Computed values

clean (010) face of orthorhombic NiSi (Pnma, shortest axis b), surface Si atom (bonded to 4 Ni and Si, and to Br of the adsorbate; 0.1 Å above the adsorbate-free surface's top heavy atom) beside adsorbed atomic Br, adsorbed at an areal density of 0.89/nm² by r2SCAN on r2SCAN+rVV10 geometries (remark: the thin slab distorts; the surface is metastable, as it has a lower form) => atoms-in-molecules (AIM) charge on Si in the ground state 0.78 e, Bader charge of Si with the core hole (hole charge included) -0.08 e
CsCl-type YTl in Pm-3m, r2SCAN structure by LAK + Boltzmann transport with a constant mean free path (remark: the same calculation in r2SCAN missed its lab check) => Hall carrier concentration n_H at 295 K (from the magnitude of the mean R_H) 3.28 ×10²² cm⁻³, carrier Hall mobility normalised to a mean free path of 1 nm at 295 K 0.941 cm²/(V s)
gas-phase reaction Al(CH3CH(CH2)CH3)2(iPr-amd) → Al(CH3CH(CH2)CH3)2 + iPr-amd, iPr-amd: N,N'-diisopropylacetamidinate by PBE0-D3(BJ) (remark: not checked against measurements) => ΔH_rxn at 298 K 495.8 kJ/mol, ΔS at 298 K and 1 bar 225 J/(mol K)
Co native oxide surface model: wurtzite CoO(0001), 5.7 OH/nm², all bridging, reaction O-H* + Ru(tmm)(CO)3 → O-Ru(CO)3(tmm·H)* (Ru(tmm)(CO)3 = tricarbonyl(trimethylenemethane)ruthenium) at a full inhibitor layer of acetylacetone (enol) (bound by Hacac + OH* → C5H7O2* + H2O; 2.8 per nm²), 1.40 nm² surface unit cell, gas-phase pressure of 10 Pa by transition-state theory on HSE06-D3(BJ)//r2SCAN+rVV10 (remark: not checked against measurements; from a constrained structure, not a true saddle; other bonds change too; with estimated vibrations) => log10(net TOF / s⁻¹) at 150 °C, without competing reactions -24.9, log10(net TOF / s⁻¹) at 250 °C, without competing reactions -20.3, log10(net TOF / s⁻¹) at 350 °C, without competing reactions -17.1
bixbyite diindium trioxide in Ia-3, cubic, Ni-for-In substitution, charge -1, spin 1, on the In site with 6 O at a mean 2.18 Å, about S6 symmetry, nucleus: In with 6 O at 2.15 to 2.23 Å, 3.3 Å from the atom with the most spin, mean of 6 alike by HSE (remark: the isotropic part lacks core polarization) => A(¹¹⁵In) principal value (smallest in magnitude) -10.5 MHz, principal ¹¹⁵In hyperfine coupling constant of intermediate magnitude -10.8 MHz, A(¹¹⁵In) principal value (largest in magnitude) -11.5 MHz
gas-phase reaction MoF6 + H2 → MoHF5 + HF by CCSD(T)//PBE0-D3(BJ) (remark: not checked against measurements) => heat of reaction at 298 K (ΔH, negative if exothermic) 98.5 kJ/mol
the reaction RhH(PF3)4* → RhH(PF3)3* + PF3* on Rh(111) precovered with 5.1 P per nm², 1.57 nm² cell by r2SCAN+rVV10//rev-vdW-DF2 (remark: the same calculation in rev-vdW-DF2 missed its lab check on clean surfaces' barriers; the slab's lower magnetic state isn't used) => activation energy (E_a) relative to the adsorbed reactant state 1.07 eV, saddle-point energy with respect to the gaseous reactant 0.35 eV
gaseous AlH2(NMe3), name: dihydrido(trimethylamine)aluminium by binary-encounter-Bethe (BEB) theory on Hartree-Fock orbitals with an ωB97M-V threshold (remark: not checked against measurements) => total electron-impact ionization cross section at 8 eV 0.875 Å², total electron-impact ionization cross section at 10 eV 1.57 Å², total electron-impact ionization cross section at 12 eV 2.39 Å², total electron-impact ionization cross section at 15 eV 3.78 Å², total electron-impact ionization cross section at 20 eV 6.75 Å², total electron-impact ionization cross section at 30 eV 11.0 Å²
indium gallium zinc oxide in P2/m, monoclinic, Nb-for-Ga substitution, Ga and Zn ordered in rows, charge +2, atom: O with 1 Nb at 1.84 Å and 2 Zn at 2.04 Å, 1.8 Å from the defect by r²SCAN => QTAIM atomic charge of O in the ground state -1.18 e, change in O Bader charge relative to the perfect crystal 0.12 e
pristine m-HfO2(001), ordered monolayer of the carboxylic acid C19H38O2 (R-COOH → RCOO* + H*, R = octadecyl, H* on a surface anion) by optB88-vdW on rev-vdW-DF2 geometries (remark: not checked against measurements; a small difference, which magnifies errors; at one density or more, includes a rearrangement of the surface) => reaction energy per additional molecule as coverage goes from 2.53 to 3.79 nm⁻² (negative if favourable) -4.5 eV
lone Al ad-atom directly on TiN(100), with no layer in between by r2SCAN+rVV10 (remark: this method missed its lab check on metal adatoms; the program warned about an electronic state) => E_ad, free-atom reference (negative for exothermic adsorption) -2.846 eV
GaAs in F-43m, S on As's site at the perfect screw dislocation, Burgers vector 1/2⟨110⟩, line along ⟨110⟩, core structure: glide set, reconstructed with a double period, one defect per 16.0 Å of line by HSE06 on r2SCAN geometries (remark: the same calculation in r2SCAN missed its lab check in Si) => defect–dislocation binding energy at E_F = E_V + 0.17 eV, positive for attraction 0.57 eV, defect–dislocation binding energy at E_F = E_V + 1.16 eV, positive for attraction 1.58 eV
hydroxylated (0001) surface of wurtzite ZnO with 5.6 bridging OH groups per nm², N atom (in C6H18N3Sn; bonded to 2 C and Sn, and to Zn of the surface; one of 2 alike) of the adsorbed product of the step O-H* + Sn(NMe2)4 → O-Sn(NMe2)3* + HNMe2, adsorbed at an areal density of 0.92/nm² by r2SCAN ΔSCF on r2SCAN+rVV10 geometries (remark: its lab check passed, but had no case like this; the slab has an unscreened polarization field; the slab's own field lowers the top's lines by roughly 0.2 eV against the substrate's; the product may have lower forms) => N 1s XPS peak position on a binding-energy scale zeroed at the adsorbate-free surface's vacuum level and calibrated with one measured line 401.11 eV
an isolated pair of neutral Cr and Cs atoms, lowest electronic state found, positive if the Cs end is positive by scalar-relativistic r2SCAN => dipole at 2.2 Å internuclear separation 6.16 D, dipole at 2.4 Å internuclear separation 6.25 D, dipole at 2.6 Å internuclear separation 6.44 D, dipole at 2.8 Å internuclear separation 6.60 D, dipole at 3 Å internuclear separation 6.64 D
bare Mo(110), O atom (in C5O5W; bonded to C, and to Mo of the surface) of the adsorbed product of the step W(CO)6 → W(CO)5* + CO*, coverage 0.89 per nm² by RPBE ΔSCF on r2SCAN+rVV10 geometries (remark: its lab check passed, but had no case like this; the product may have lower forms) => O 1s XPS peak position on a Fermi-referenced binding-energy scale calibrated with one measured line 530.79 eV
β-trisilicon tetranitride, C-for-N substitution, charge 0, spin 1/2, on the N site with 3 Si at a mean 1.73 Å, about C3h symmetry, nucleus: Si with 4 N at 1.73 to 1.74 Å, 3.38 Å from the atom with the most spin, mean of 6 alike by DD-PBE0 on HSE06 geometries => net spin within the atom's Voronoi cell 0.000 electrons
isolated Cu atom on a suspended pristine 1H-MoTe2 monolayer by HSE06+rVV10 on r2SCAN+rVV10 geometries (remark: not checked against measurements; a trap on the path costs more to leave) => energy barrier for passing through the monolayer from the landing site 0.51 eV
gaseous FeH(CO)3⁻, triplet, anion of: tricarbonylhydridoiron by ωB97X-D3(BJ) (remark: a ground state's spin is unsure) => Hirshfeld atomic charge of Fe -0.18 e, Hirshfeld atomic charge of H -0.23 e, sum of the C and O Hirshfeld charges in each carbonyl ligand -0.20 e, spin population (Hirshfeld) of the iron atom 1.98, spin population (Hirshfeld) of the hydrogen atom 0.02, Hirshfeld spin per CO 0.00
Cu in Fm-3m, Se on Cu's site at the intrinsic stacking fault on (111) by PBEsol on r2SCAN geometries (remark: not checked against measurements) => ΔE_seg (site adjacent to the fault plane, nearest position, negative = segregation favored) -0.151 eV
amorphous oxide of Ga and Zn in the atomic ratio 1:2, O atom (bonded to 1 Ga and 2 Zn at 1.84 to 1.99 Å), no defects, quench #1 by r²SCAN (remark: such values missed their lab check; a learned potential made the glass) => ¹⁷O quadrupolar coupling constant C_Q 3.53 MHz, quadrupole asymmetry parameter η 0.49
gaseous In(SiH2Cl)Cl2 by ωB97X-D3(BJ) => dipole moment μ 3.25 D
aqueous conversion of [ScF2(H2O)4]⁺ (octahedral, singlet) to [ScF2(H2O)6]⁺ (dodecahedral, singlet), balanced with H2O(l) by PBE0-D3(BJ)/SMD//B3LYP-D4 with no outer waters (remark: not checked against measurements) => ΔG° at 25 °C 42.8 kJ/mol
diamond cubic Si in Fd-3m, interstitial Si, charge -1, spin 1/2, about C2v symmetry, nucleus: Si with 4 Si at 2.35 to 2.36 Å, 6.72 Å from the atom with the most spin, mean of 4 alike by PBEsol on HSE06 geometries (remark: probably depends on the cell's size; sensitive to the k-mesh; rough, as it's sensitive to the k-mesh; the isotropic part lacks core polarization) => Si-29 contact hyperfine constant -5.50 MHz, anisotropic ²⁹Si hyperfine constant b (A∥ = a + 2b) -0.21 MHz
clean (0001) surface of ruthenium, reaction [C4H7O]* + Hf(OtBu)4 → OtBu* + [C4H7O]Hf(OtBu)3* (Hf(OtBu)4 = tetrakis(tert-butoxo)hafnium) at a full inhibitor layer of butanal (bound by butanal → C4H7O* + ½ H2; 3.8 per nm²), less one molecule per cell,, A = 1.57 nm² per cell by optB88-vdW//r2SCAN+rVV10 (remark: not checked against measurements) => E_TS relative to the separated reactants 1.07 eV, reaction barrier from the adsorbed state 2.64 eV, energy of the adsorbed products relative to the separated reactants -0.81 eV
gas-phase oxidative addition of HCl to Pt(PF3)3 to form PtHCl(PF3)3 by ωB97X-D3(BJ) (remark: the path may end in a higher isomer of the product) => Hirshfeld charge of the platinum atom in the product 0.12 e
Σ9 (221)[1-10] symmetric tilt grain boundary in diamond-cubic Ge by r²SCAN (remark: not checked against measurements) => γ_GB 0.194 J m⁻², excess volume per unit area 0.08 angstrom
gaseous MgCl(OEt), name: chloro(ethoxo)magnesium by ωB97X-D3(BJ) => R_Mg–Cl 2.176 angstrom, R_Mg–O 1.754 angstrom, Cl-Mg-O bond angle 179 degrees
a-SiO2 (4.1 OH/nm²), (1-ethyl-1,4-cyclohexadiene)(ethylbenzene)ruthenium adsorbed on a full inhibitor layer of trimethoxy(propyl)silane (bound by Si(nPr)(OMe)3 + H* → SiC5H13O2* + CH4O; 2.8 per nm²), less one molecule per cell,, 1.45 nm² surface unit cell, gas-phase pressure of 10 Pa by transition-state theory on HSE06-D3(BJ)//r2SCAN+rVV10 (remark: not checked against measurements; one patch of a glass that a learned potential made; the slab has a lower form; with estimated vibrations) => log10 θ_eq of the intact molecule at 250 °C, neglecting reactions -6.2
Si–O bond cleavage in Si(OH)F2-OSiH3 (a cluster model of SiO2) by HF2⁻ in aqueous solution, 3 additional explicit water molecules, 1 M etchant, associative mechanism by r2SCAN-D4/SMD//B3LYP-D4 (remark: this method missed its lab check) => relative Gibbs energy of TS4 (Si-O bond breaking, 25 °C, separated reactants set to zero) 0.1 kJ/mol, relative Gibbs energy of the post-reaction complex (25 °C, separated reactants as zero) -21.8 kJ/mol
gas-phase dissociation GaMe(dmae) → GaMe + dmae, dmae: 2-dimethylaminoethoxo by ωB97M-V//ωB97X-D3(BJ) (remark: not checked against measurements) => 0 K bond dissociation energy 2.75 eV
gaseous [(TaF5)2]⁻, doublet, anion of: tantalum pentafluoride dimer by ωB97X-D3(BJ) => zero-point vibrational energy 0.599 eV
a-TiO2 (4.1 OH/nm²), MoO2Cl2 adsorbed on a full inhibitor layer of bis(dimethylamino)dimethylsilane (bound by SiMe2(NMe2)2 + H* → SiC4H12N* + C2H7N; 2.0 per nm²), A = 1.46 nm² per cell by transition-state theory on rev-vdW-DF2//r2SCAN+rVV10 (remark: not checked against measurements; one patch of a glass that a learned potential made; with estimated vibrations) => E_a(molecular desorption, 400 °C) in the Arrhenius rate law 0.89 eV, log10 k_des (k_des in s⁻¹) for desorption of the intact molecule at 250 °C 8.6, log10 k_des (k_des in s⁻¹) for desorption of the intact molecule at 400 °C 10.5, log10 k_des (k_des in s⁻¹) for desorption of the intact molecule at 550 °C 11.7